Calculated properties

When Bi2OS2 [P4/nmm] (under biaxial strain of +3% in the (110) plane, other dimensions fixed) is calculated with MACE-MPA-0+D3(BJ) (machine-learned potential), the lowest ω_opt(Γ) (< 0 if imaginary) is -35.89 cm-1.
When ordered In0.25Ga0.75As [Pmm2] (-1% equibiaxial strain in (010)) is calculated with GFN1-xTB (tight binding) (remark: without LO-TO splitting), the highest Γ-point phonon frequency is 250 cm-1.
We ran DFT (PBEsol) on MgLu2SiO6 [R-3] (remark: doubtful: two programs disagree under PBEsol) and found that its birefringence (n_e − n_o) is -0.036.
We ran optB88-vdW on TiAlC2 [P-6m2] and found that its E_f is -0.14 eV per atom.
We ran WC on HgBiOSe [C2] and found that its computed smallest direct gap is 1.086 eV.
When TiOsIrAl [F-43m] is calculated with r2SCAN meta-GGA, the lowest ω_opt(Γ) (< 0 if imaginary) is 193.7 cm-1.
When Li2TlCl3 [Immm] is calculated with optB86b-vdW, the E_f is -1.71 eV per atom.
When LaPd2Ga [R-3m] is calculated with r2SCAN-L, the density of states within about 0.2 eV of the Fermi energy is 0.565 states/eV per atom and the mean magnitude of the group velocity on the Fermi surface is 5.338 10⁵ m/s.
When Ta3Mo5 [Fmmm] is calculated with HSEsol, the computed band gap is 0.00 eV.
When BiSb3Nb4O16 [P1] is calculated with r2SCAN meta-GGA, the unit cell dimension a is 5.535 Å, the lattice parameter b is 7.645 Å, the c lattice constant is 8.145 Å, the calculated density is 5.946 g/cm3 and the nearest-neighbor distance averaged over all atoms is 1.928 Å.
We ran rSCAN on AuAl3P4 [P3m1] and found that its computed band gap is 0.00 eV.
We ran DFT (PBEsol) on Ga5Al2P3Sb4 [R3m] (-3% equibiaxial strain in (0001)) and found that its lowest ω_opt(Γ) (< 0 if imaginary) is 27.70 cm-1.
We ran rSCAN on Ti3NbAl4 [Pm] and found that its computed band gap is 0.00 eV.
We ran HSE06 hybrid DFT on Mg2Y3Zn [P-3m1] and found that its lowest ω_opt(Γ) (< 0 if imaginary) is 78.54 cm-1.
We ran MACE-MPA-0 (machine-learned potential) on HfCuIn [P6_3/mmc] and found that its lowest ω_opt(Γ) (< 0 if imaginary) is -62.29 cm-1.
We ran MACE-MPA-0 (machine-learned potential) on YNi3Au2 [P6/mmm] (on the lattice of YNi3Cu2) and found that its lowest ω_opt(Γ) (< 0 if imaginary) is 47.66 cm-1.
When Cd4Cu4As3P [I4mm] is calculated with PET-OMAD-S (machine-learned potential), the lowest ω_opt(Γ) (< 0 if imaginary) is 13.83 cm-1.
When Y3LiNiCuAl3 [P-6] is calculated with HSE06 hybrid DFT, the density of states within about 0.2 eV of the Fermi energy is 0.607 states/eV per atom.
We ran DFT-LDA on LiCuSc2S4 [I-42m] (cell parameters taken from LiCuSc2Se4) and found that its lowest ω_opt(Γ) (< 0 if imaginary) is 87.39 cm-1.
We ran r2SCAN meta-GGA on VFe2ScN [P4/mmm] and found that its density of states within about 0.4 eV of the Fermi energy is 0.686 states/eV per atom, its electron spin polarization in an energy window around E_F is -5.89 %, its ω_max(Γ) of the simulation cell is 636.6 cm-1 and its largest local magnetic moment (spin contribution) is 2.201 Bohr magnetons.
When Nb2Ta2CN3 [P3m1] is calculated with DFT (PBEsol), the K_0 is 331 GPa.
When BaAuO2 [C2/m] is calculated with B1WC, the atomic volume is 17.4 Å³ per atom.
We ran rVV10 on HfSn2SSe5 [P3m1] and found that its hole eff. mass (directional harmonic avg.) is 0.552 m_0, its G_VRH is 19.23 GPa, its E_VRH is 48.77 GPa, its elastic constant C11 is 102.5 GPa and its elastic constant C12 is 27.36 GPa.
When Mg6HfO8 [Fm-3m] (on the lattice of Mg6GeO8) is calculated with DD-RSH-CAM+SOC, the computed smallest direct gap is 8.822 eV.
We ran MVS on Mg5SSeTe3 [R3m] (+0.8% uniaxial strain along [0001]) and found that its computed band gap is 2.85 eV.
We ran MS1 on Ag2SiS3 [Cmc2_1] and found that its atomic volume is 21.5 Å³ per atom.
When SrCdWMoO8 [I-4] is calculated with r2SCAN meta-GGA (remark: without LO-TO splitting), the highest Γ-point phonon frequency is 913 cm-1.
When Ba4BiTe2Br [I4/mmm] is calculated with PBEsol+D3, the G_VRH is 16.66 GPa, the E_VRH is 42.46 GPa, the elastic constant C11 is 86.07 GPa, the elastic constant C12 is 5.64 GPa and the elastic constant C13 is 6.14 GPa.
When CuInSn [P6_3mc] is calculated with AM05, the E_f is 0.05 eV per atom.
When NbW3S8 [R-3m] is calculated with GFN1-xTB (tight binding), the elastic constant C33 is 94.68 GPa, the elastic constant C44 is 9.02 GPa, the ω_max(Γ) of the simulation cell is 405.5 cm-1 and the ν_H is 0.275.
We ran optB88-vdW on YTiIr2Al [I-4m2] (remark: without LO-TO splitting) and found that its highest Γ-point phonon frequency is 350 cm-1.
When Al2CO [R-3m] is calculated with WC (remark: doubtful: it includes the strain energy of another functional's geometry), the E_f is -1.32 eV per atom.